Calculated properties

Formula; Space group; System; Functional; Remark; Formation energy [eV]
ordered Ge0.5Si2.5N4; I-4, No. 82; neutral missing nitrogen atom (v_N) (next to 3 Si), 28-atom cell, chemical potentials of the pure elements; DFT (r2SCAN); doubtful; 5.7